* hydroxylated monoclinic ZrO2(-111) surface (4.5 bridging OH/nm²), surface Zr atom (bonded to 6 O, and to N of the adsorbate; 1.4 Å below the adsorbate-free surface's top heavy atom) beside intact adsorbed Hf(NMe2)4, surface coverage 0.75 nm⁻²: r²SCAN on r²SCAN+rVV10 geometries (remark: a bond of the surface opens) Bader charge of Zr (ground state) 2.65 e, Bader charge of Zr (with the core hole, counting its charge) 2.67 e
* a-InZnO (In:Zn = 2:1), O atom (bonded to 3 In and 1 Zn at 2.06 to 2.16 Å), pristine, quenched model 5: LAK on r²SCAN geometries (remark: such values missed their lab check; a learned potential made the glass) quadrupole coupling C_Q of ¹⁷O 2.06 MHz
* 4H-silicon carbide, interstitial tantalum, 4H polytype, charge +2, spin 1/2, about Cs symmetry, nucleus: C with 4 Si at 1.86 to 2.06 Å and 1 Ta at 2.19 Å, 2.19 Å from the atom with the most spin, mean of 2 alike: DD-PBE0 on HSE06 geometries isotropic ¹³C hyperfine coupling a 0.02 MHz, axial ¹³C hyperfine coupling b (A∥ = a + 2b) 5.22 MHz, net spin on the atom (in its Voronoi cell) 0.059 electrons
* bixbyite In2O3 (Ia-3), N on O's site next to interstitial H, net spin 0 μB at charge +2 and 1 μB at charge +1, in a metastable form at charge +2: DD-r²SCAN (remark: one charge is never the lowest (negative U); a lower electronic state was found; one vibration describes it poorly; such values missed their lab check) Huang Rhys factor (charge +2, from the geometry of charge +1) 35, effective phonon energy (charge +2, along the +2/+1 configuration coordinate) 59 meV, effective phonon energy (charge +1, along the +2/+1 configuration coordinate) 39 meV
* reaction Co(iPr-amd)2* + H* → Co(iPr-amd)* + HiPr-amd* on Co(0001), HiPr-amd: N,N'-diisopropylacetamidine, iPr-amd: N,N'-diisopropylacetamidinate: optB88-vdW//rev-vdW-DF2 (remark: the same calculation in rev-vdW-DF2 missed its lab check; a lower minimum lies just before the saddle; DFT didn't follow the whole path) activation barrier from the separately adsorbed reactants 0.98 eV
* W(110), with half a layer of O in threefold hollows (2×1), surface W atom (bonded to 2 O and 10 W, and to C of the adsorbate; 1.1 Å below the adsorbate-free surface's top heavy atom) beside the adsorbed product of the step AlMe3 → AlMe2* + Me*, coverage 0.88 per nm²: PBEsol ΔSCF on r²SCAN+rVV10 geometries (remark: its lab check passed, but had no case like this; the product may have lower forms) core-level W 4f7/2 binding energy (from the Fermi level, calibrated to one measured line) 31.82 eV, core-level W 4f7/2 binding-energy shift (relative to the substrate's own line) 0.43 eV
* aqueous reaction with reactants HF and SiF3(CH2Cl) and products CH3Cl and SiF4, 1 mol dm⁻³ in pure water, undissociated forms, no explicit solvent: DLPNO-CCSD(T)/CBS//B3LYP-D4 plus ωB97M-V/SMD solvation (remark: checked against only a few measurements; the continuum hydrates HF too weakly) Gibbs energy of reaction at 25 °C -127.7 kJ/mol
* the intermediate in the aqueous cleavage of the Si-C bond of Si(OH)3-C6H5 (a cluster model of a low-k film, as made or after a plasma) by acid hydrolysis with H3O⁺, 3 further explicit waters, etchant at 1 mol/L, direct path with no adduct; at this point: with the bond whole: B3LYP-D4/C-PCM Si-C distance (bond to the leaving group) 2.148 Å
* gaseous NbCl4(OMe2), name: tetrachloro(dimethyl ether)niobium: ωB97M-V//ωB97X-D3(BJ) (remark: not checked against measurements) adiabatic ionization energy 7.49 eV
* N dangling bond (backed by two Si) near the interface of Si3N4 on GaN(1-100), 3.1 Å into the amorphous Si3N4 from interface 1, total charge 0, reaction: N• + H2 → N-H + H: HSE06 + transition-state theory with a kT/h prefactor (remark: one path at one site in one model; not checked against measurements) log10 of the zero-point-corrected forward rate per second (at 125 °C) 9.8, log10 of the zero-point-corrected forward rate per second (at 400 °C) 11.3, log10 of the zero-point-corrected reverse rate per second (at 125 °C) 1.3, log10 of the zero-point-corrected reverse rate per second (at 400 °C) 6.3
* gallium(III) phosphide (No. 216), As_Ga substitutional defect at a 90° Shockley partial with P core, Burgers vector 1/6⟨112⟩, line along ⟨110⟩, glide plane (111), core structure: glide set, with the double-period reconstruction, one defect per 15.4 Å of line: dielectric-dependent r²SCAN hybrid on r²SCAN geometries (remark: the same calculation in r2SCAN missed its lab check in Si; includes the potential of a charged line, which depends on the cell) binding energy to the dislocation (positive if they attract, Fermi level at mid-gap, charge -2 at the core and +1 in the bulk) 1.75 eV
* Si3N4-covered Si(001), N atom (bonded to 3 Si at 1.75 to 1.77 Å; 2.2 Å from the defect's centre; 4.4 Å into the amorphous Si3N4 from the interface) at interstitial H (charge -1; 4.6 Å into the amorphous Si3N4 from the interface) in a stack: HSE (remark: one small model of the interface) intrinsic-atomic-orbital (IAO) charge of N (ground state) -1.09 e
* amorphous InGaZnO4 with 6.9 OH per nm², band of the O-H stretch of weakly hydrogen-bonded OH bonded to Ga (one mode per cell) at the reacting site before the step O-GaMe2* + H2O → O-GaMe(OH)* + CH4 (earlier: GaMe3 binds at O-H and loses Me as CH4), 1.2 nm² cell: rev-vdW-DF2 (remark: such values missed their lab check in r2SCAN+rVV10; one small patch, and a learned potential made the glass) harmonic wavenumber 3653 cm-1
* Mg/Nb-substituted BaZrO3 in the perovskite structure (1 Zr-site Mg and 2 Zr-site Nb per 8 f.u.), stress-free P4/m structure, most stable ordering found, pseudocubic frame with a ≤ b ≤ c: PBEsol on r²SCAN+rVV10 geometries (remark: not checked against measurements; its symmetry isn't settled) mean Born effective charge of Ba along a 2.75 e, mean Born effective charge of Ba along b 2.78 e, mean Born effective charge of Ba along c 2.78 e, mean Born effective charge of Mg along a 2.50 e, mean Born effective charge of Mg along b 2.75 e, mean Born effective charge of Mg along c 2.75 e
* the gas-phase dissociation LaCl2(OSiMe3) → LaCl(OSiMe3) + Cl: PBE0-D3(BJ)//ωB97X-D3(BJ) (remark: not checked against measurements) bond dissociation energy at 0 K 5.20 eV
* gallium(III) arsenide, cadmium substitutional on gallium, in the q = -1 charge state: r²SCAN (remark: such values missed their lab check, which had only other elements; one k-point can split like atoms by about 0.3 eV) initial-state Ga 2p binding-energy shift from the perfect crystal (mean over 11 atoms 4.0 Å from the defect's centre) -0.30 eV
* antimonselite (antimony triselenide), interstitial nickel: HSE (remark: a lower state may be missing; a further charge may be stable; this method missed its lab check) lowest stable charge 0.00 e
* bare Mo(110) surface, band of the bend of NH bonded to C and two Mo (mixed with the bend of CH bonded to two C and two Mo; the highest in wavenumber of 3 such; one mode per cell) at the reacting site after the step aniline → NHPh* + H* (aniline dissociates at a bond to H), 1.1 nm² per periodic cell: r²SCAN+rVV10 (remark: not checked against measurements; the product may have lower forms) infrared intensity (per cell, field normal to the surface) 1.7 km/mol
* pristine Ta(110), N atom (in C6H14NSi; bonded to 2 C and Si) of reacted SiH3(NiPr2) (split into C6H14NSi (on Ta) and 3 × H (on Ta)), surface coverage 0.81 nm⁻²: r²SCAN+rVV10 (remark: other products may be lower) shortest bond length N-C 1.47 Å, longest bond length N-C 1.48 Å, bond length N-Si 1.71 Å, height above the adsorbate-free surface's top heavy atom 3.5 Å
* OH-terminated α-cristobalite SiO2(101) with 4.9 single Si-OH groups per nm², band of the Si-O stretch of O bonded to Hf and Si (mixed with the Hf-O stretch of O bonded to Hf and Si; one mode per cell) at the reacting site before the step O-HfCl3* + MeOH → O-HfCl2(OMe)* + HCl (earlier: HfCl4 binds at O-H and loses Cl as HCl), 1.6 nm² per periodic cell: rev-vdW-DF2 (remark: not checked against measurements) infrared intensity (per cell, field normal to the surface) 330 km/mol
* hafnium mononitride (No. 225), cadmium substitutional on hafnium, element-rich limits at μ_i = μ_i(pure element) or where a vacancy formation energy reaches zero, other compounds neglected: PBEsol on r²SCAN geometries (remark: not checked against measurements) solution energy (Hf-rich, Cd from bulk Cd) 4.40 eV, solution energy (N-rich, Cd from bulk Cd) 2.51 eV
* HfO2/SiO2 bilayer on (001) silicon, Si atom (bonded to 4 Si at 2.34 to 2.38 Å; 2.7 Å from the defect's centre; 1.8 Å into the Si from the Si/SiO2 interface at the channel's upper face) at interstitial H (charge -1; 0.9 Å into the Si from the Si/SiO2 interface at the channel's upper face) in a stack: HSE06 ΔSCF (remark: atoms' shifts narrowly missed their lab check; one small model of the interface; the frozen core made Si's shifts 12% too large in test molecules) core-level Si 2p binding-energy shift (relative to the mean line inside the Si without the defect) -0.88 eV
* orthorhombic (oIII, Pca2_1) ZrO2 with 1.56% of its oxygen sites left vacant without charge compensation, (111) film, biaxial strain of +2%, Zr32O63 cell, uniform switching in which the structure passes through the tetragonal phase: r²SCAN+rVV10 volume per cation site (at the transition state) 34.48 Å³, calculated band gap (at the transition state) 1.70 eV
* wurtzite GaN (P63mc), Li on Ga's site next to Si on Ga's site, charge +1, spin 1, about C1 symmetry, nucleus: Ga with 4 N at 1.92 to 1.95 Å, 1.95 Å from the atom with the most spin: HSE (remark: the isotropic part lacks core polarization) isotropic ⁶⁹Ga hyperfine coupling a -52.3 MHz, axial ⁶⁹Ga hyperfine coupling b (A∥ = a + 2b) 0.71 MHz
* AlN (0001) slab carrying 0.75 F per top Al, ligand transfer F* + Hacac → acac* + HF, which hands acac to a top Al atom (originally bonded to 3 N and 3 F), 1.33 nm² slab cell: transition-state theory on RPBE//r²SCAN+rVV10 (remark: r2SCAN+rVV10 missed its lab check on barriers; a bond has opened before the start, over an unknown barrier; the barrier may be largely the molecule's release from another site; the polar slab has an unscreened field; the products lie above the transition state) log10 of the rate constant of crossing the barrier in s⁻¹ (from the adsorbed state, 150 °C) 6.6, log10 of the rate constant of crossing the barrier in s⁻¹ (from the adsorbed state, 250 °C) 7.8, log10 of the rate constant of crossing the barrier in s⁻¹ (from the adsorbed state, 350 °C) 8.6
* hydroxylated tetragonal SrTiO3(001) (SrO termination, reconstructed) with Sr-Sr bridging OH and lattice OH, after adsorbing 1.7 HF per nm², removal of one surface atom as SrF2(g), 1.21 nm² slab cell: RPBE//r²SCAN+rVV10 (remark: not checked against measurements; an upper bound) removal energy (at the easiest site found, with any ligands taken from the surface) 2.90 eV
* monoclinic (P21/c) Hf0.75Zr0.25O2 with Si on 3.12% of the cation sites, stress-free, one quasi-random Hf23Zr8SiO64 cell: r²SCAN+rVV10 (remark: not checked against measurements) energy relative to the polar Pca21 phase -39.2 meV per formula unit
* the gas-phase ion-pair formation e⁻ + In(SiMe3)Cl2 → InCl2⁻ + SiMe3⁺ + e⁻: CCSD(T)//ωB97X-D3(BJ) (remark: not checked against measurements) thermochemical threshold energy at 0 K 5.77 eV
* a-GaZnO (Ga:Zn = 1:1), O atom (neighbours Ga at 1.89 Å (which has 4 O), Ga at 1.94 Å (5 O), Zn at 1.99 Å (3 O), Zn at 2.18 Å (4 O); 2.5 Å from the defect) at an O vacancy (charge 0; the missing O was bonded to 1 Ga and 3 Zn; nearest metals Zn at 1.5 Å, Ga at 1.7 Å, Zn at 1.8 Å, Zn at 2.5 Å and Ga at 3.3 Å): r²SCAN with a full core hole (remark: such values missed their lab check; a learned potential made the glass) shift of the onset of the O K-edge absorption (relative to the same atom without the defect) -0.01 eV, shift of the centroid of the O K-edge absorption (relative to the same atom without the defect) 0.02 eV
* intermediate in aqueous HO2⁻ oxidation of the Si-Ge bond in the SiH2(GeH3)-GeH3 SiGe cluster model, 6 further explicit waters, etchant at 1 mol/L, multistep oxidation; at this point: adduct: ωB97M-V/SMD//B3LYP-D4 Si-Ge Wiberg bond order (bond to the leaving group) 0.74, intrinsic atomic orbital charge on the central Si 0.57 e, intrinsic atomic orbital charge on the leaving Ge 0.00 e, Si-O Wiberg bond order (new bond) 0.37
* F-covered Ge(111) with one adatom bound to each topmost Ge, etch step (*Ge)3GeF + H(g) → (*Ge)2GeHF + *Ge• (H• breaking the Ge-Ge back bond), A_cell = 1.25 nm²: HSE06-D3(BJ)//r²SCAN+rVV10 (remark: not checked against measurements; a structure isn't fully relaxed; its electronic state is in doubt) reaction energy (from the separated reactants to the product) -0.90 eV
* AlH2Cp adsorbed on Al-terminated D023-ZrAl3(110): rev-vdW-DF2 (remark: this method missed its lab check on binding energies) harmonic free energy of adsorption at 10 Pa (200 °C) -1.08 eV, harmonic free energy of adsorption at 10 Pa (300 °C) -0.80 eV, harmonic free energy of adsorption at 10 Pa (400 °C) -0.52 eV